First-principles data

* Zn2GeSiP4 (I-4), phosphorus-site oxygen: r2SCAN with HSE06 band edges full width at half maximum of the emission band at 300 K for hole capture at charge -1 0.35 eV
* α-aluminum fluoride, iron in an interstitial position: r2SCAN with HSE06 band edges full width at half maximum of the emission band at 300 K for hole capture at charge +1 0.79 eV